Calculated properties

According to rev-vdW-DF2, breakdown of CC(O)O already adsorbed on platinum (111) into CO2* and adsorbed C (remark: not checked against measurements) has a reaction energy (each species adsorbed separately) of -0.65 eV.

According to optB88-vdW//rev-vdW-DF2, the elementary step SiHCl3* → SiHCl2* + Cl* over Co/Si-terminated CoSi(100) with 20.5 Co adatoms per nm² (surface cell area 1.17 nm²) (remark: the same calculation in rev-vdW-DF2 missed its lab check on clean surfaces' barriers; an adsorbed state may be short-lived; further bonds break past the saddle) has a reverse activation barrier from the separately adsorbed products of 2.49 eV.

At the RPBE level, N at an interstitial site of the Σ5 (310)[001] symmetrical tilt boundary in CsCl-structured IrAl (solute concentration at the boundary of 1 atom/0.85 nm²) (remark: not checked against measurements) shows a segregation energy from an interstitial site in bulk IrAl (negative if bound) (most stable site) of -2.30 eV.

At the TASK on r2SCAN geometries level, AlSb (F-43m) with Sn replacing 1.56% of the Al atoms (2.7×10²⁰ cm⁻³) (neutral dopant repeated periodically, cell clamped at the dopant-free r2SCAN+rVV10 lattice, SO coupling ignored) (remark: not checked against measurements) shows a shift on doping of the lowest level into which the conduction band edge splits (minority spin) of -0.267 eV, a spectral weight of the lowest level into which the conduction band edge splits (minority spin) of 11 %, a shift on doping of the second-lowest level into which the conduction band edge splits (minority spin) of 0.014 eV and a spectral weight of the second-lowest level into which the conduction band edge splits (minority spin) of 87 %.

At the rev-vdW-DF2 level, the reaction Rh(EtCp)(cod)* + O* → Rh(cyclo[CH2CH2CHCHCH2CHCHCH])(EtCp)* + OH* on Rh(211) precovered with 7.9 O per nm² (1.78 nm² cell, cod: 1,5-cyclooctadiene) (remark: this method missed its lab check on clean surfaces' barriers; the layer rearranges into a higher form than its reference, and a lower one may exist; it binds differently on the clean surface; the clean surface's cell may differ in width) shows an energy of the transition state less that on the clean surface, both relative to the gas of 2.22 eV.

According to DFT (PBEsol), Ir/Ag(111) (single adatom, 1.5% biaxial tensile strain) (remark: the same calculation in r2SCAN+rVV10 missed its lab check on metal adatoms; functionals disagree on its spin) has an adsorption energy from the free atom (negative if bound) of -3.903 eV.

According to r2SCAN meta-GGA, Pt hopping between interstitial positions in wurtzite ZnO in #186 (path: the lowest for long-range travel within one plane, charge 0) (remark: a rival form or path lies close; not checked against measurements) has a migration volume (positive if pressure raises the barrier) of -0.1 Å³, a slope of the migration barrier with tensile biaxial strain in the (001) plane of -58 meV/%, a slope of the migration barrier with tensile strain under uniaxial stress along [100] (minimum over orientations) of -37 meV/% and a slope of the migration barrier with tensile strain under uniaxial stress along [100] (maximum over orientations) of 6 meV/%.

According to HISS, a nearest-neighbor C_As–Va_As pair in zinc-blende GaAs in #216 (spin magnetic moments of 1 and 0 μB in charge states +1 and 0, respectively) (remark: one charge is never the lowest (negative U); from an extrapolated curve; such values missed their lab check) has a relaxation energy (charge +1, from the geometry of charge 0) of 0.90 eV.

At the r2SCAN+rVV10//rev-vdW-DF2 level, atomic C adsorbed on the Al/Cu-terminated (001) surface of η2-CuAl (axis setting b < c < a) (surface cell area 1.23 nm²) (remark: not checked against measurements; the surface itself rearranges) shows a mean formation energy per adsorbate (8.1 per nm², against CH4(g) and H2(g)) of 2.45 eV and a mean formation energy per adsorbate (10.6 per nm², against CH4(g) and H2(g)) of 2.81 eV.

According to r2SCAN+rVV10//rev-vdW-DF2, the reaction 116/5 Ti5Si3(s) + Ti(CH3CH(CH3)O)4(g) → 87/5 Ti5Si4(s) + 14 TiH2(s) + 12 TiC(s) + 4 TiO(s) (remark: this method missed its lab check, putting depositions too far uphill) has an electronic reaction energy of -31.52 eV, a reaction free energy with each gas at 1 bar (200 °C) of -30.03 eV, a reaction free energy with each gas at 1 bar (300 °C) of -29.23 eV and a reaction free energy with each gas at 1 bar (400 °C) of -28.42 eV.

At the DD-r2SCAN + one-dimensional multiphonon theory with HSE06 coupling level, Mn on B's site in BN in F-43m (net spin 2 μB at charge +2 and 1 μB at charge +1) (remark: other routes probably dominate; such values missed their lab check badly, and real capture can be far faster) shows a direct multiphonon capture cross-section at 300 K (hole capture at charge +1) of 1.2e-22 cm².

According to r2SCAN meta-GGA, interstitial H near the GeO2/Ge(110) interface (2.4 Å deep in the Ge from interface 2, bonds to 2 Ge at charge +1 vs. 1 Ge at charge -1) (remark: one site in one model; the same calculation in HSE06 missed its lab check) has an effective correlation energy U (charge 0) of -0.47 eV.

According to r2SCAN molecular dynamics, the recoil ejection of S from the surface of pristine Cu(111) after an uptake of 9.1 S atoms nm⁻² (outermost surface S, 3-fold coordinated to Cu, one run after a 6.884 eV kick straight out along the normal, lateral cell area 0.66 nm², 0 K) has a rise of the S (at 8.45 fs) of 0.53 Å, a rise of the S (at 18.21 fs) of 1.06 Å, a rise of the S (at 30.67 fs) of 1.58 Å, a rise of the S (at 44.03 fs) of 2.00 Å, a rise of the S (at 68.84 fs) of 2.56 Å and a rise of the S (at 98.54 fs) of 3.03 Å.

According to r2SCAN meta-GGA, Os migration by the vacancy mechanism in Ti in P63/mmc (on Ti's site, paired with a vacancy of Ti) (remark: not checked against measurements; a lower path may be missing) has a migration barrier (within the (001) plane) of 0.99 eV, a upper bound on the migration barrier (in all three dimensions) of 1.14 eV and a top of the highest hop in which the guest moves (above the lowest guest-vacancy pair) of 0.99 eV.

According to PBE0-D4//rev-vdW-DF2, solid Sn(C7H11N2)2 (C7H11N2 has SMILES CN(C)Cc1ccc[n-]1) (molecular solid, P21/c, 4 f.u. per primitive cell) (remark: the same calculation in rev-vdW-DF2 missed its lab check on differences between like compounds; melting and decomposition are ignored; this method overstates metal-organics' vapor pressures, on average over tenfold) has a log10 of the vapor pressure in Pa (25 °C) of -4.0, a log10 of the vapor pressure in Pa (125 °C) of 1.1, a log10 of the vapor pressure in Pa (175 °C) of 2.8, a log10 of the vapor pressure in Pa (225 °C) of 4.1 and a sublimation temperature at a vapor pressure of 1 Torr of 427 K.

At the r2SCAN+rVV10//rev-vdW-DF2 level, the Langmuir–Hinshelwood step Si2H6* + Cl* → SiH3SiH2* + HCl* on Cl-precovered (9.2 Cl per nm²), Si-terminated TaSi2(10-12) (surface cell area 1.53 nm²) (remark: the same calculation in rev-vdW-DF2 missed its lab check on clean surfaces' barriers; the surface itself rearranges; the layer rearranges into a lower form than its reference; it may split as it lands; the layer rearranges into a higher form than its reference, and a lower one may exist; an adsorbed state may be short-lived; the layer has a lower arrangement that the search missed; the barrier may be too high, as the path starts above the reactants' lowest state; may include a further rebuilding of the surface; the layer is metastable) shows an activation barrier from the separately adsorbed reactants of 3.01 eV.

According to r2SCAN with a full core hole, an O atom (neighbours In at 2.08 Å (which has 5 O), In at 2.12 Å (5 O), In at 2.15 Å (6 O); 3.88 Å from the defect) at an O vacancy (charge 0; the missing O was bonded to 3 In; nearest metals In at 1.6 Å, In at 1.7 Å, In at 2.0 Å and In at 3.8 Å) in amorphous In-Zn oxide (In:Zn = 5:1) (remark: such values missed their lab check; a learned potential made the glass) has a shift of the onset of the O K-edge absorption (relative to the same atom without the defect) of -0.23 eV and a shift of the centroid of the O K-edge absorption (relative to the same atom without the defect) of 0.34 eV.

At the PBE0-D3(BJ) on r2SCAN+rVV10 geometries level, the reaction Zr-O + HCl → Zr-Cl + H-O of one molecule with one Zr-O bond in amorphous Zr2Al2O7 network (one representative site: d(Zr–O) = 2.32 Å, attacked Zr neighbors 8 O, leaving O neighbors 2 Al + 2 Zr, ∠Zr–O–X = 95°, 97°, 107° from this bond) (remark: a learned potential made the glass) shows a calculated gap of the cell at Γ (before the molecule comes) of 6.20 eV.

At the r2SCAN ΔSCF level, a nearest-neighbor Be_Al–Va_As pair in zinc-blende AlAs (charge +2, atom: Be with 3 As at 2.21 Å, part of the defect) (remark: such values missed their lab check, which had only other elements; one k-point can split like atoms by about 0.3 eV; less sure, as charge may have moved towards the hole) shows a core-level Be 1s binding-energy shift (relative to Be on Al's site at charge -1) of 1.36 eV.

At the transition-state theory on r2SCAN+rVV10 level, the ligand transfer F* + AlCl(CH3)2 → Cl* + AlF(CH3)2, which hands Cl to a top La atom (originally bonded to 9 F; already with 2 Cl in place of as many F) on LaF3(0001) (1.33 nm² surface cell) (remark: this method missed its lab check on barriers; a higher saddle may lie on the way; a lower path may exist; the products lie above the transition state; the saddle may be that of another motion) shows a log10 of the rate constant of crossing the barrier in s⁻¹ (from the adsorbed state, 150 °C) of 5.5, a log10 of the rate constant of crossing the barrier in s⁻¹ (from the adsorbed state, 250 °C) of 6.9 and a log10 of the rate constant of crossing the barrier in s⁻¹ (from the adsorbed state, 350 °C) of 7.8.

At the HSE06 on r2SCAN geometries level, a Ga atom (bonded to 4 O; 3.74 Å from the defect) at an O vacancy holding two H (charge 0; as two H on metals; the missing O was bonded to 1 In, 1 Ga and 1 Zn; nearest metals Zn at 1.8 Å, Ga at 2.1 Å, In at 2.6 Å, Ga at 3.1 Å and Ga at 3.2 Å) in amorphous In-Ga-Zn oxide (In:Ga:Zn = 1:2:1) (remark: such values missed their lab check; a learned potential made the glass) shows a quadrupole coupling C_Q of ⁷¹Ga of 18.3 MHz.

At the r2SCAN with HSE06 band edges level, W on Sn's site in Zn2SnO4 in P4122 (in the growth that favours it most, with chemical potentials relative to the elements of -1.16 eV for W and 0 eV for Sn) (remark: not checked against measurements) shows a formation energy with Fermi level at valence band top (charge +2) of -4.64 eV and a formation energy with Fermi level in mid gap of -1.37 eV.

At the HSE06 hybrid DFT level, interstitial O near the interface of Al2O3 on cation-terminated In0.5Ga0.5As(001) (9.0 Å into the In0.5Ga0.5As from interface 2, the lower cation-terminated (001) face of In0.5Ga0.5As against Al2O3, bonded to 1 As + 1 Ga at charge 0, bonded to 2 Ga + 2 In at charge -2) (remark: one site in one model; its depth differs with its charge) shows a net spin moment (charge state -2) of 0.00 μB, a length of the O atom's shortest bond, to Ga (charge state -2) of 1.953 Å and an intrinsic atomic orbital (IAO) charge of the O atom (charge state -2) of -0.83 e.

According to HSE06 on r2SCAN geometries, BP (F-43m) with 3.12% of the P atoms replaced by C (1.3×10²¹ cm⁻³) (periodic dopants in charge state q = 0, undoped lattice parameters from r2SCAN, w/o SOC) (remark: not checked against measurements) has a number of free holes per dopant of 1 and a calculated band gap of the undoped host of 1.963 eV.

At the HSE06-D3(BJ)//r2SCAN+rVV10 level, the reaction O-Sn(NMe2)3* + N2H4 → O-Sn(NMe2)2(NHNH2)* + HNMe2 (co-reactant's ligand exchange; following O-H* + Sn(NMe2)4 → O-Sn(NMe2)3* + HNMe2; the grafted Sn is bonded to one O of the surface) on OH-terminated α-cristobalite SiO2(101) with 4.9 OH nm⁻² as single silanols (1.63 nm² supercell) shows a calculated gap of the thin slab with its surface states (before the step) of 4.55 eV, a highest occupied level of the slab (before the step, relative to vacuum) of -5.78 eV, a lowest unoccupied level of the slab (before the step, relative to vacuum) of -1.24 eV, a calculated gap of the thin slab with its surface states (after the step, with any gaseous product gone) of 4.51 eV, a highest occupied level of the slab (after the step, with any gaseous product gone, relative to vacuum) of -6.06 eV and a lowest unoccupied level of the slab (after the step, with any gaseous product gone, relative to vacuum) of -1.55 eV.

At the r2SCAN on r2SCAN+rVV10 geometries level, a C atom (bonded to 3 H and Al; C-Al 1.99 Å) of intact adsorbed AlMe3 on amorphous HfO2 with 6.7 F per nm² (coverage 0.84 per nm²) (remark: one small patch, and a learned potential made the glass; the surface is metastable, as it has a lower form) shows a Bader charge of C (ground state) of -0.72 e, a Bader charge of C (with the core hole, counting its charge) of -1.37 e and an adsorbate's gain of Bader electrons with the core hole (which overstates the charge transfer) of 0.11.

According to r2SCAN meta-GGA, (211) cleavage of TiC in #225 (cleavage through an atomic plane whose atoms are split between the two surfaces, C-terminated on one side and Ti-terminated on the other) has a longitudinal elastic stiffness along the plane's normal of 519 GPa.

According to r2SCAN+rVV10 on rescaled rev-vdW-DF2 geometries, diffusion of subsurface F toward the Ni/Si-terminated NiSi(010) surface (axes b < a < c, weakest-bound atom of a 5.2 F atoms/nm² adlayer (3 per cell), rest left on the surface, from its most stable site within 2.15 Å below the surface to its most stable surface site) (remark: not checked against measurements; a host atom moved far off its site; metastable, as a structure with a displaced host atom lies lower; the saddle leads to a state with a displaced host atom; not the effective barrier, as the route passes a lower minimum that would trap the atom) has an energy of the saddle point relative to the starting site (without zero-point energy) of 0.13 eV.

According to r2SCAN+rVV10, CF4 on unpassivated, bare Ni(111) (adsorbed as the whole molecule, 1.20 per square nanometre) (remark: this method missed its lab check) has an adsorption energy (negative if bound) of -0.23 eV.

At the PBEsol on r2SCAN geometries level, Ti impurity in ZrSi2 in #63 (element-rich limits at μi = μi(pure element) or where a vacancy formation energy reaches zero, other compounds neglected) (remark: not checked against measurements) shows an equilibrium activation energy of diffusion as an interstitial, from its most stable site (Zr-rich) of 3.89 eV and an equilibrium activation energy of diffusion as an interstitial, from its most stable site (Si-rich) of 5.28 eV.

According to LAK on r2SCAN geometries, an O atom (bonded to 2 Ga and 1 Zn; 3.47 Å from the defect) at interstitial H (charge +1; as a hydroxyl; nearest metals Zn at 2.4 Å, In at 2.7 Å, In at 2.8 Å, Zn at 2.9 Å and Ga at 3.2 Å) in a-InGaZnO (In:Ga:Zn = 1:4:1) (remark: such values missed their lab check; a learned potential made the glass) has a quadrupole coupling C_Q of ¹⁷O of 4.79 MHz.

At the PBE0-D3(BJ)//ωB97X-D3(BJ) level, an intermediate in the gas-phase ligand-exchange reaction ScBr3 + SiH2Cl2 → ScHBr2 + SiHBrCl2 (singlet, with both the reactant and the product bonds) (remark: not checked against measurements) shows an enthalpy at 298 K relative to the separated reactants of 34.7 kJ/mol.